Within LAK on r2SCAN geometries, an O atom (neighbours Zn at 2.03 Å (which has 4 O), Zn at 2.05 Å (4 O), In at 2.16 Å (5 O), In at 2.26 Å (5 O); 2.39 Å from the defect) at interstitial H (charge 0; as H on metal; nearest metals Zn at 1.7 Å, Zn at 1.8 Å, In at 3.0 Å, Zn at 3.1 Å and Ga at 3.5 Å) in amorphous InGaZnO4 with a low mass density of 5.24 g cm⁻³ (remark: a learned potential made the glass; the structure isn't a minimum in HSE06; this form is never the stable one in HSE06) is found to have a l = 0 component of the spin population in the atom's PAW augmentation sphere of 0.005 electrons and a p-projected spin density integrated over the atomic PAW sphere of 0.127 electrons.